A Zn-for-Al substitution (Zn_Al) in strontium thioaluminate (SrAl2S4) [Cccm, No. 66] (substituted fraction x = 1/12) was studied in r2SCAN meta-GGA, where its lattice constant a equals 5.969 Å, its cell length b equals 10.51 Å, its unit-cell edge length c equals 10.55 Å, its mean dopant-site bond length (CN = 4) equals 2.328 Å and its relative change in volume per atom equals -0.142 %.
Within SCAN+rVV10, a Sn-for-Sb substitution (Sn_Sb) (next to 1 Al and 3 In) in AlInPSb [P3m1, No. 156] (substituted fraction x = 1/18) (remark: doubtful: it includes the strain energy of another functional's geometry) is found to have a substitutional energy of 0.28 eV.